Simulation summary

* SiC in P3m1: MVS threshold energy for strong absorption (10 per micrometer) 5.276 eV, spectral reflectance at 589 nm 19.42 %, optical constant n at 589 nm 2.576, optical constant k at λ = 589 nm 0.000, optical constant n at 193 nm 3.748, optical constant k at λ = 193 nm 0.933; vs expt.: SiC (α, P63mc): refractive index 2.55